| Crystal | Space group | System | observed | Method | Remark | Result |
|---|---|---|---|---|---|---|
| BaTiF₆ | Cmme | - | - | r2SCAN meta-GGA | - | ΔEf -3.85 eV per atom |
| ZrNiCuSi₂ | I-4m2 | - | - | SevenNet-0 (machine-learned potential) | - | lowest optical-branch frequency at the BZ center (negative for an imaginary mode) 117.1 cm⁻¹ |
| CuAgTe4O10 | P-1 | - | - | HLE16 | - | total magnetic moment per atom 0.00 μB per atom |
| Rb₄AuCl₃ | Cmmm | lattice parameters set to Rb₄AuBr₃ values | - | AM05 | - | computed Eg^dir 3.530 eV |
| InGa₂BAsP₃ | Cm | - | - | PET-OMat-S (machine-learned potential) | - | Hill shear modulus 43.71 GPa; E_VRH 109.6 GPa; highest Gamma-point phonon wavenumber of the calculated cell 599.5 cm⁻¹; formation energy referenced to the Cm phases of InGa₂BAs₄ and InGa₂BP₄ 34.62 meV/atom; polycrystalline Poisson's ratio ν (Hill average) 0.254; Vickers hardness HV from an empirical formula 6.600 GPa |
| CdIr₂Sn₂ | P-3m1 | +1% (0001) biaxial strain | - | HISS | - | lowest optical-branch frequency at the BZ center (negative for an imaginary mode) 76.76 cm⁻¹ |
| RbLi₂AsBr₆ | R-3 | - | - | DFT-LDA | - | ΔEf -1.43 eV per atom |
| Rh₂CoSb | I4/mmm | - | a = 5.71 Å (tetragonally distorted Heusler, axis of the distorted Heusler cell) | r2SCAN meta-GGA | - | a-axis length 4.026 Å; lattice parameter c 7.186 Å; theoretical density 11.02 g/cc; avg. NN distance rNN 2.698 Å |
| SrCa₂SSe₂ | Immm | - | - | HSE06 hybrid DFT | doubtful | electron band mass 0.39 m0 |
| CuHg₂ScSe₄ | I-4 | - | - | r2SCAN meta-GGA | - | mean atomic volume 26.7 Å^3/atom |
| gamma-Mg₂SiO₄ | - | - | Mg2SiO4 (forsterite, Pnma): optical gap = 7.5 eV (single crystal, onset of absorption, possibly excitonic, band gap may be higher, optical transmission) | DFT-LDA | - | computed Eg^dir 5.325 eV |
| TaNb₂MoP₄ | P3m1 | - | - | HISS | - | average DOS within approximately ±0.2 eV of the Fermi level 0.253 states/eV per atom |